Calculated properties

Compound & Symmetry & Case & Method & Remark & Result & observed \\
\hline
Cd3Pt2 & P-3m1 & - & HSE06 & - & ΔH_f -0.37 eV atom⁻¹ & - \\
ordered In0.5Al0.5N & Pmc21 & - & HSE03 & - & theoretical minimum direct energy gap 2.295 eV & In0.5Al0.5N (alloy, wurtzite, P63mc): optical gap 2.56 eV (film, sputtered on sapphire, degenerate n-type 10^20-10^21 cm-3, Burstein-Moss shifted) \\
Al5P2As2Sb & I-4m2 & in the Ga5P2As2Sb lattice & HSE06 & - & theoretical band gap 1.51 eV & - \\
ordered Cd0.6Zn0.4Te & I-4m2 & - & PBEsol & - & C13 37.38 GPa; C33 59.42 GPa; C44 23.10 GPa; Poisson's ratio (Voigt–Reuss–Hill average) 0.329; aggregate compressional wave velocity V_P 3.402 km s⁻¹; polycrystalline transverse sound velocity 1.717 km s⁻¹ & - \\
CoLaAs & I41md & in the LaRhAs lattice & SCAN+rVV10 & - & magnetization M 0.33 Bohr magnetons per atom & - \\
W3NbC2Si2 & P3m1 & - & PBEsol & - & ρ_calc 11.64 g/cm^3; mean nearest-neighbor separation 2.253 Å; cell length a 3.142 Å; unit-cell edge length c 12.09 Å; average Nb-site bond length (3 nearest neighbors) 2.183 Å & - \\
ZrY2N3 & I4/mmm & - & WC & doubtful: it includes the strain energy of another functional's geometry & ΔH_f -1.91 eV atom⁻¹ & - \\
Co3Fe2Mn & P4/mmm & -1.2% (110) biaxial strain & r2SCAN & without LO-TO splitting & top zone-centre optical mode 335 cm^-1 & - \\
ordered Si0.5Sn0.5 & Imm2 & -4.5% axial strain along [001] at fixed cross-section & MACE-MPA-0 (machine-learned potential) & - & strain energy E_s 13.22 meV per atom; uniaxial normal stress (compression negative) -3.271 GPa & - \\
rhombohedral graphite (C) & - & at 4 GPa & rev-vdW-DF2 & - & lowest zone-centre optic mode frequency (negative when imaginary) 846.0 cm^-1 & - \\
RbHS & Cmc21 & at 3 GPa & PBEsol & - & average volume per atom 20.9 Å³ per atom & - \\
TiNbV2N4 & P3m1 & - & TPSS & - & ΔH_f -1.08 eV atom⁻¹ & - \\
VTaMgO2F8 & Cm & - & vdW-DF & - & ΔH_f -3.36 eV atom⁻¹ & - \\
Cd2HgBeS4 & R3m & - & SevenNet-l3i5 (machine-learned potential) & without LO-TO splitting & top zone-centre optical mode 573 cm^-1 & - \\
Mg2C & Fm-3m & -1.5% biaxial strain in the (001) plane & HSE06 & without LO-TO splitting & top zone-centre optical mode 442 cm^-1 & - \\
InZn2AgO4 & I-42m & - & r2SCAN & doubtful: the gap is so narrow that the bands may be crossed or inverted & theoretical minimum direct energy gap 0.078 eV & - \\
GaAlTl2S4 & I-42m & - & LDA & - & ΔH_f -0.76 eV atom⁻¹ & - \\
Heusler AlCu2Ti & - & -1% (110) biaxial strain & HISS & without LO-TO splitting & top zone-centre optical mode 314 cm^-1 & - \\
BiSn6Au3Sb2 & C2/m & uniaxially strained by +0.75% along [001] & HSE06 & - & theoretical band gap 0.00 eV & - \\
TiAuZn & P-3m1 & on the lattice of TiRhZn & PBEsol & - & ρ × λ parallel to the c axis 7.755 10⁻¹⁶ Ω m² & - \\
CuAsSe & Pnma & on the lattice of CuAsTe & PBEsol & - & density of states within about 0.4 eV of the Fermi energy 0.188 states/eV per atom & - \\
Zr3NiAgCuAl3 & P-6 & - & vdW-DF-C09 & - & average volume per atom 16.8 Å³ per atom & - \\
CuK2RbSe2 & I4/mmm & - & PBEsol & - & median optical transition energy E_med 4.962 eV & - \\
Zn7S2Se3Te2 & R3m & - & PBEsol & - & ΔH_f -0.59 eV atom⁻¹ & - \\